Simulation summary

Within RPBE, NH2 adsorbed on bare Ta(110) (coverage 0.81 per nm², intact) (remark: the same calculation in r2SCAN+rVV10 missed its lab check) is found to have an E_slab+ads − E_slab − E_ads,free of -3.36 eV.
an extra Ni atom in organosilicate glass (SiCOH) with two methyl groups to three Si (charge -1, mean over cells' lowest sites) was studied in r²SCAN (remark: the glass is a bond-switching model), where its net atomic charge of Ni from Bader analysis equals 0.20 e and its N↑ − N↓ equals 1 μB.
An In atom (bonded to 5 O; 3.65 Å from the defect) at interstitial H (charge -1; as a hydroxyl; nearest metals In at 2.4 Å, Zn at 2.5 Å, In at 2.5 Å, In at 2.8 Å and In at 2.9 Å) in amorphous In-Ga-Zn oxide (In:Ga:Zn = 4:1:1) was studied in r²SCAN (remark: such values missed their lab check, which had only other elements; a learned potential made the glass; metals trap two of the electrons, and in HSE06 such forms are almost never as stable as charge +1; includes a lasting rearrangement of the glass), where its ¹¹⁵In quadrupolar coupling constant C_Q equals 250 MHz and its asymmetry parameter η of the electric field gradient tensor equals 0.55.
The F-F pair (F(i)–F(i)) in indium gallium zinc oxide InGaZnO4 [P2/m] (Ga and Zn ordered in rows, charge -1, spin 1/2, about Cs symmetry, nucleus: O with 2 Ga at 1.91 Å and 1 Zn at 2.24 Å, part of the defect and with the most spin) was studied in PBEsol on HSE06 geometries (remark: this charge is never the stable one), where its ¹⁷O A_iso equals -24.5 MHz, its anisotropic ¹⁷O hyperfine coupling constant b (A∥ = a + 2b) equals -90.3 MHz, its e²qQ/h for ¹⁷O equals -9.55 MHz and its Voronoi spin population of the atom equals 0.596 electrons.
Within r²SCAN, interstitial Ag in TiSi2 [Fddd] (remark: not checked against measurements) is found to have a dissolution energy of Ag, referenced to bulk Ag of 4.23 eV.
A free-standing 0.43 nm diameter [100] nanowire of Ir [Fm-3m] (4 atoms per repeat) was studied in PBEsol on rescaled r2SCAN geometries, where its maximum magnetic moment per atomic site equals 0.84 μB and its sum of local magnetic moments per 4-atom cell equals 3.36 μB.
Within r2SCAN+rVV10//rev-vdW-DF2, the reaction MoBr4* + H* → MoBr3* + HBr* on Si-terminated Mo3Si(110) (remark: this method puts whole depositions too far uphill) is found to have a ΔE_r (each adsorbed species calculated separately) of 0.45 eV.
(H2)_i in amorphous In–Ga–Zn–O (In:Ga:Zn = 2:1:3) (n-type limit with E_F at the CBM, vs. H2 gas) was studied in HISS (remark: a learned potential made the glass; not checked against measurements), where its spread (1σ) in formation energy over sites adjacent to voids for H2 that stays intact at charge 0 equals 0.15 eV.